In experiments on BeF2 (amorphous, glass), the refractive index is 1.27 (at 589 nm). At the r2SCAN, of the electrons alone, at long wavelengths level, triclinic BeF2 (space group No. 1) shows a birefringence of 0.011 and a refractive index of 1.241.

At the r2SCAN, of the electrons alone, at long wavelengths level, monoclinic Al(SCN)Cl2 (space group No. 6) shows a birefringence of 0.335 and a refractive index of 1.764.

According to r2SCAN, of the electrons alone, at long wavelengths, monoclinic HgPdPt3S5 (space group No. 5) has a birefringence of 0.654 and a refractive index of 3.527.

At the r2SCAN, of the electrons alone, at long wavelengths level, tetragonal LiAuS2 (space group No. 131) shows a birefringence of 0.268 and a refractive index of 2.779.

At the HSE06, of the electrons alone, at long wavelengths level, monoclinic LiPb3BiO5 (space group No. 8) shows a birefringence of 0.235 and a refractive index of 2.100.

At the r2SCAN, of the electrons alone, at long wavelengths level, tetragonal KAg2P (space group No. 139) shows a birefringence of 0.959 and a refractive index of 3.001.

According to r2SCAN, of the electrons alone, at long wavelengths, monoclinic Pb2SnF6 (space group No. 14) has a birefringence of 0.043 and a refractive index of 1.848.

According to r2SCAN, of the electrons alone, at long wavelengths, orthorhombic Hg(OH)F (space group No. 31) has a birefringence of 0.137 and a refractive index of 2.031.

As measured, ZnO (P63mc) has a size of the birefringence of 0.016 (zincite, at 589 nm, natural crystal, 99.63% ZnO) and a refractive index of 2.02 (hexagonal, anisotropic). According to r2SCAN, of the electrons alone, at long wavelengths, ZnO has a birefringence of 0.015 and a refractive index of 2.087.

At the HSE06, of the electrons alone, at long wavelengths level, tetragonal LiLuO2 (space group No. 141) shows a birefringence of 0.014 and a refractive index of 1.855.

According to HSE06, of the electrons alone, at long wavelengths, cubic Sr2AuSb (space group No. 225) has a birefringence of 0.000 and a refractive index of 4.250.

As measured, MoO3 (Pnma) has a refractive index of 2.3. According to r2SCAN, of the electrons alone, at long wavelengths, monoclinic MoO3 (space group No. 5) has a birefringence of 0.579 and a refractive index of 2.372.

At the r2SCAN, of the electrons alone level, tetragonal K2MgBr4 (space group No. 139) shows a birefringence of 0.014 and a refractive index of 1.660.

As measured, RbBF4 (Pnma) has a refractive index of 1.333 (at 589 nm). At the r2SCAN, of the electrons alone, at long wavelengths level, tetragonal RbBF4 (space group No. 141) shows a birefringence of 0.021 and a refractive index of 1.330.

According to r2SCAN, of the electrons alone, rhombohedral TlYTe2 (space group No. 166) has a birefringence of 0.098 and a refractive index of 2.979.

At the r2SCAN, of the electrons alone, at long wavelengths level, Cu2ZnSiSe4 (space group Pc) shows a birefringence of 0.044 and a refractive index of 2.838.

At the r2SCAN, of the electrons alone, at long wavelengths level, orthorhombic Cs2Pd3Se4 (space group No. 69) shows a birefringence of 0.508 and a refractive index of 2.612.

At the r2SCAN, of the electrons alone, at long wavelengths level, monoclinic Zn2P2Se6 (space group No. 12) shows a birefringence of 0.744 and a refractive index of 2.750.

According to HSE06, of the electrons alone, at long wavelengths, trigonal LuMgCuAs2 (space group No. 156) has a birefringence of 0.009 and a refractive index of 3.390.

According to r2SCAN, of the electrons alone, tetragonal Th(CN2)2 (space group No. 139) has a birefringence of 0.728 and a refractive index of 2.160.

Experiment gives TeO2 (phase not stated) a refractive index of 2.35 (visible). Experiment gives TeO2 (tellurite, Pbca) a size of the birefringence of 0.35 (single crystal, at 671 nm). According to r2SCAN, of the electrons alone, TeO2 (space group P21) has a birefringence of 0.265 and a refractive index of 2.139.

According to r2SCAN, of the electrons alone, at long wavelengths, BiSBr (space group Pnma) has a birefringence of 0.272 and a refractive index of 2.847.

When LiNbO3 (R3c) is measured, the size of the birefringence is 0.0919 (single crystal, at 600 nm) and the refractive index is 2.21 (at 1550 nm). According to HSE06, of the electrons alone, at long wavelengths, orthorhombic LiNbO3 (space group No. 62) has a birefringence of 0.061 and a refractive index of 2.284.

According to r2SCAN, of the electrons alone, at long wavelengths, rhombohedral LiAsTe2 (space group No. 166) has a birefringence of 1.531 and a refractive index of 4.500.